* amorphous HfO2 with 6.7 OH per nm², reaction O-H* + Hf(NMe2)4 → O-Hf(NMe2)3* + HNMe2 (Hf(NMe2)4 = tetrakis(dimethylamido)hafnium) at a full inhibitor layer of benzenethiol (bound by PhSH + OH* → C6H5S* + H2O; 4.2 per nm²), less one molecule per cell,, 1.19 nm² cell, gas at 10 Pa: transition-state theory on optB88-vdW//r2SCAN+rVV10 (remark: not checked against measurements; a surface atom is drawn up, over an unknown barrier; from a constrained structure, not a true saddle; one patch of a glass that a learned potential made; the separated products may be too high; with estimated vibrations) log10 of the site-normalized net reaction rate in s⁻¹ at 150 °C, with competing channels neglected -11.0, log10 of the site-normalized net reaction rate in s⁻¹ at 250 °C, with competing channels neglected -10.0, log10 of the site-normalized net reaction rate in s⁻¹ at 350 °C, with competing channels neglected -9.2
* clean Ru(0001) vs. β-Si3N4(0001) (6.0 OH/nm², 6.0 NH/nm²), initial uptake of (1,3-cyclohexadiene)(p-cymene)ruthenium with no inhibitor, at 10 Pa precursor: transition-state theory on rev-vdW-DF2//r2SCAN+rVV10 (no better than guessing on published processes) (remark: this method missed its lab check on sticking probabilities; first steps on ideal surfaces, not a film's selectivity; the limits are for a further step that takes 1 s or no time; the slab has a lower form; this approach missed its lab check on selectivity; uptake on Ru(0001) may be too high; uptake on hydroxylated Si3N4 may be too low) lower limit of lg of the ratio of uptake rates, Ru(0001) over hydroxylated Si3N4, at 150 °C 15.0, lower limit of lg of the ratio of uptake rates, Ru(0001) over hydroxylated Si3N4, at 250 °C 13.2, lower limit of lg of the ratio of uptake rates, Ru(0001) over hydroxylated Si3N4, at 350 °C 11.9, upper-bound estimate of the decadic logarithm of the uptake-rate ratio of Ru(0001) to hydroxylated Si3N4 at 150 °C 19.1, upper-bound estimate of the decadic logarithm of the uptake-rate ratio of Ru(0001) to hydroxylated Si3N4 at 250 °C 19.4, upper-bound estimate of the decadic logarithm of the uptake-rate ratio of Ru(0001) to hydroxylated Si3N4 at 350 °C 19.5
* Pca2₁ Hf0.5Zr0.5O2 with 6.25% Ge on the cation sites, epitaxially strained to the (111) plane of the polar phase at +1% biaxial strain, in its own lowest-energy orientation, single Hf15Zr15Ge2O64 SQS: LDA (remark: not checked against measurements) shortest axis of the pseudocubic unit cell 4.987 Å, median of the three pseudocubic lattice parameters 5.011 Å, largest pseudocubic lattice parameter 5.244 Å
* AlH2(N(CH3)3) adsorbed on Ru(0001): optB88-vdW//rev-vdW-DF2 (remark: the same calculation in rev-vdW-DF2 missed its lab check) energy of formation from Al(s), CH4(g), NH3(g) and H2(g) -1.02 eV
* Zn(OSiH3)⁻ + Cl dissociation channel of electron attachment to an isolated ZnCl(OSiH3) molecule: B2GP-PLYP-D3(BJ)//ωB97X-D3(BJ) (remark: not checked against measurements) 0 K thermochemical threshold energy 2.35 eV
* gaseous NCl⁻, doublet, anion of: nitrogen monochloride: ωB97X-D3(BJ) (remark: the ion is at best metastable) ZPE 0.037 eV, harm. freq. 598 cm-1
* θ-TaN, Si on the N site: RPBE (remark: not checked against measurements) relaxation volume 12.8 Å3, slope of the defect formation energy versus biaxial strain in the (001) plane (tensile positive) -407 meV/%, strain derivative of the defect formation energy under uniaxial tension along [100] -144 meV/%
* TiCl4 on clean monoclinic ZrO2(-111), not dissociated, surface concentration 0.75E14 cm-2: RPBE-D3//r2SCAN+rVV10 (remark: not checked against measurements) adsorption energy (negative if bound) -2.27 eV
* a-InGaZnO4 at a low density of 5.53 g/cm³, Ga atom (neighbours O at 1.87, 1.87 and 1.88 Å; H at 1.57 Å; nearest metal Zn at 2.94 Å; 1.57 Å from the defect) at an O vacancy holding one H (charge -1; as H on metal; the missing O was bonded to 2 In and 1 Ga; nearest metals In at 1.9 Å, Ga at 1.9 Å, In at 2.1 Å, Zn at 3.9 Å and Zn at 3.9 Å): HSE06 ΔSCF on r2SCAN geometries (remark: not checked against measurements; a learned potential made the glass; metals trap two of the electrons, and in HSE06 such forms are almost never as stable as charge +1; without the cell's charged background, about 0.2 eV higher per unit of positive charge) EB(Ga 2p) − ⟨EB(Ga 2p, defect-free film)⟩ -0.26 eV
* CH2CH(CH2)O adsorbed on Mo(111): RPBE//rev-vdW-DF2 (remark: the same calculation in rev-vdW-DF2 missed its lab check) formation energy relative to CH4(g), H2O(g) and H2(g) 2.95 eV
* gas-phase reaction AlCpMe2 → AlCpMe + Me: ωB97M-V//PBE0-D3(BJ) (remark: not checked against measurements) reaction enthalpy for bond cleavage at 298 K 333.2 kJ/mol, free energy change ΔG for the reaction at 298 K, 1 bar 289 kJ/mol, free energy change ΔG for the reaction at 500 K, 1 bar 257 kJ/mol, free energy change ΔG for the reaction at 700 K, 1 bar 225 kJ/mol
* formation of Sn(OH)2(CH3)(NH2) and Sn(OH)3(CH3) from NH3 and Sn(OH)2(CH3)(OSn(OH)2(CH3)) in an aqueous medium, non-ionized species at 1 mol·L⁻¹ in pure water, solvent not modeled explicitly: DLPNO-CCSD(T)/CBS//B3LYP-D4 plus ωB97M-V/SMD solvation (remark: checked against only a few measurements) free energy of reaction ΔGr (T = 25 °C) 23.2 kJ/mol
* Si(110) with adsorbed H covering the rest of the surface, band of the symmetric C-H stretch of CH3 bonded to Si (one mode per cell) at the reacting site before the step SiH2CH3* → SiH* + CH4(g) (at two bonded surface atoms (Si-SiH2CH3 and Si-H)), in-plane cell area of 1.3 nm²: r2SCAN+rVV10 bond length averaged over the stretching bonds 1.093 Å, Cartesian IFC between the bonded atoms in the bond direction 30.4 eV/Å²
* W [Im-3m], Nb on W's site at the top of the slip by 1/2[11-1] on (112): r²SCAN niobium Bader net charge at the nearest site to the fault plane 0.79 e, nearest-neighbor distance of Nb on the site nearest the fault plane 2.746 Å, Bader charge of Nb far from the fault 0.84 e, dNN(Nb) far from the fault 2.76 Å, V_rel (far from the fault) 1.7 Å3
* BaCdGe [P63/mmc, no. 194], geometry optimized at the r²SCAN level: r2SCAN + SOC (remark: its Fermi surface is small, so slight doping could change this greatly) ρλ along the a axis at constant λ 166 ×10⁻¹⁶ Ω m², c-axis ρ₀λ figure of merit in the constant-mean-free-path approximation 441 ×10⁻¹⁶ Ω m², ρ0λ from the directionally averaged conductivity in the constant-mean-free-path approximation 210 ×10⁻¹⁶ Ω m²
* bare (100)-oriented Si0.5Ge0.5 surface reconstructed into a p(2×2) pattern of tilted dimers, reaction Si2H6 → SiH3* + SiH3*, surface cell area 1.22 nm², p = 10 Pa: transition-state theory on HSE06-D3(BJ)//r2SCAN+rVV10 (remark: r2SCAN+rVV10 missed its lab check on sticking probabilities; a lower path may exist; one random arrangement of the alloy; with estimated vibrations) log10 of the site-normalized net reaction rate in s⁻¹ at 150 °C, with competing channels neglected -0.4, log10 of the site-normalized net reaction rate in s⁻¹ at 250 °C, with competing channels neglected -0.4, log10 of the site-normalized net reaction rate in s⁻¹ at 350 °C, with competing channels neglected -0.4, log10 of the site-normalized net reaction rate in s⁻¹ at 450 °C, with competing channels neglected -0.3
* RuAl(110) (clean surface), Cl atom (bonded to Nb) of intact adsorbed NbCl5, surface coverage 1.00 nm⁻²: PBEsol ΔSCF on r2SCAN+rVV10 geometries (remark: not checked against measurements; at best metastable, as a reacted form is lower; a charge-transfer final state, so the main line may lie higher) shift in chlorine 2p3/2 binding energy, referred to the vacuum level by adding the adsorbate-free surface's work function, from that of Nb-bonded Cl lying 2.27 Å from its heavy neighbor in NbCl5 vapor -3.86 eV
* hexafluorobutadiene adsorbed on bare CoSi2(111), ending in a Si-Co-Si trilayer, coverage 0.91 per nm², intact: r2SCAN+rVV10 (remark: at best metastable, as a reacted form is lower in r2SCAN+rVV10) shortest bond from adsorbate C to surface Si 1.99 Å, largest C-C bond length change upon adsorption 0.170 Å, largest change in d(C–F) from the free to the adsorbed molecule 0.057 Å
* an isolated pair of neutral Pd and Bi atoms, lowest electronic state found, head-on collision, by centre-of-mass energy: scalar-relativistic Hartree-Fock (remark: not checked against measurements) minimum interatomic separation R_min in a collision at 300 eV 1.023 Å, minimum interatomic separation R_min in a collision at 1000 eV 0.765 Å, minimum interatomic separation R_min in a collision at 3000 eV 0.561 Å
* sphalerite ZnTe, Mo in an interstitial position: r2SCAN+rVV10 (remark: the spin is unsure; a lower state may be missing) unpaired electron count at charge +3 3, unpaired electron count at charge +1 1, unpaired electron count at charge 0 0.0, m_loc(Mo), q = +3, PAW-sphere projection 2.45 Bohr magnetons, m_loc(Mo), q = +1, PAW-sphere projection 0.82 Bohr magnetons
* transition state for MoOF4 + C6H5OH → MoO(OC6H5)F3 + HF in the gas phase, singlet path; second reactant: a molecular model of a phenolic hydroxyl; surface modeled: an oxidised carbon mask, or a resist: ωB97X-D3(BJ) H···F separation in the nascent bond 1.18 Å, Mayer bond order (MBO) of the H–F bond being formed 0.45
* parallel-stacked bilayer PtSe2 in the AbC BcA configuration, stacking sequence read from the bottom up, capital letters denote anions: HSE06 on r2SCAN+rVV10 geometries (remark: not checked against measurements) highest valence-band energy minus the top-side vacuum energy, at 0.24 of the way from the Γ point to the K point -5.738 eV, layer 1 character of the valence-band maximum (bottom layer = 1) 50 %, layer 2 character of the valence-band maximum (bottom layer = 1) 50 %, vacuum-aligned CBM (top-side vacuum, 0.48 of the way from Γ to M) -4.371 eV, wavefunction weight on layer 1 from the bottom at the conduction band edge Ec 50 %, wavefunction weight on layer 2 from the bottom at the conduction band edge Ec 50 %
* gaseous GaH(OH), name: hydrido(hydroxo)gallium: binary-encounter-Bethe (BEB) theory on Hartree-Fock orbitals with an ωB97M-V threshold (remark: not checked against measurements) 70 eV total electron ionisation (EI) cross-section 5.23 Å², 100 eV total electron ionisation (EI) cross-section 5.19 Å², 200 eV total electron ionisation (EI) cross-section 4.37 Å², 500 eV total electron ionisation (EI) cross-section 2.81 Å², 1000 eV total electron ionisation (EI) cross-section 1.81 Å²
* gas-phase reaction CH3Cl → CH3 + Cl: a collision-limit estimate on r2SCAN-D4//PBE0-D3(BJ) with Lindemann falloff (remark: not checked against measurements) log10 of the upper-bound first-order rate constant (s⁻¹) at 300 °C under 100 Pa of N2 -17.6
* B at the Σ11 (113)[1-10] STGB of Cu (fcc), segregant areal density 1.18 nm^-2: GGA-PBEsol (remark: the same calculation in r2SCAN missed its lab check) energy change on moving the solute from its most stable bulk Cu site to the most stable segregation site (negative if bound) -1.23 eV
* EtOH adsorbed on bare α-Al2O3(0001), not dissociated, surface concentration 0.73E14 cm-2: RPBE-D3//r2SCAN+rVV10 adsorption energy (negative if bound) -1.53 eV
* Ru2Al3 [I4/mmm], Al on Ru's site: RPBE + dilute-defect thermodynamics (remark: not checked against measurements; uses lower magnetic states in which it wasn't relaxed) Arrhenius formation energy at 300 °C at exact stoichiometry 1.77 eV, effective formation energy at 300 °C with 0.2 at.% excess Al 0.00 eV, effective formation energy at 300 °C with 0.2 at.% excess Ru 3.56 eV
* In/Ta co-substituted Pca2₁ ZrO2 (In on 3.12% of cation sites, Ta on 3.12% of cation sites), σ = 0, Zr30InTaO64 SQS (one configuration), homogeneous P reversal through Pbcm, O anions traversing the metal planes: r²SCAN (remark: not checked against measurements) polarization switching barrier 142.9 meV per formula unit, energy difference between the reversed and initial states at fixed dopant positions -0.2 meV per formula unit, ½ΔP on switching, c-axis component 68.3 μC cm⁻²
* the gas-phase dissociative ionization e⁻ + SiF2(NiPr2) → SiF2⁺ + NiPr2 + 2 e⁻: ωB97M-V//ωB97X-D3(BJ) (remark: not checked against measurements) 0 K thermochemical threshold energy 12.61 eV
* vacant N site near the interface of Si3N4 on both polar faces of GaN, 3.3 Å into the GaN from interface 2, the N face, (000-1), of GaN against Si3N4, total charge +2, reaction: H in the N vacancy → the vacancy + H on a nearby anion: r²SCAN (remark: one path at one site in one model; not checked against measurements) reaction energy, ΔE -0.58 eV
* Dy2O3 [Ia-3], interstitial Si, with the pure elements as reservoirs: r2SCAN with HSE06 band edges (remark: a lower state may be missing; an unsure finite-size correction; the guest's 4f shell is frozen; not checked against measurements) formation energy ΔEf with the Fermi level at the center of the bandgap 0.42 eV, lowest-formation-energy charge state at midgap 4 e
* amorphous Si3N4, surface groups: 4.3 NH2/nm² + 4.3 NH/nm², reaction N-H* + MoO2Cl2 → N-MoO2Cl* + HCl at a full inhibitor layer of benzoic acid (bound by PhCOOH + NH2* → C7H5O2* + NH3; 4.3 per nm²), less one molecule per cell,, surface cell area 1.16 nm², p = 10 Pa: transition-state theory on r2SCAN+rVV10 (remark: not checked against measurements; an unconfirmed saddle; its edge-sharing tetrahedra may be unusually reactive; one patch of a glass that a learned potential made; the slab has a lower form; with estimated vibrations) log10 of the site-normalized net reaction rate in s⁻¹ at 250 °C, with competing channels neglected -5.3, log10 of the site-normalized net reaction rate in s⁻¹ at 400 °C, with competing channels neglected -4.3, log10 of the site-normalized net reaction rate in s⁻¹ at 550 °C, with competing channels neglected -3.6